BEEF-vdW predicts that Sc3BiSbTe (space group C2/c) has an energy of formation of -0.88 eV per atom.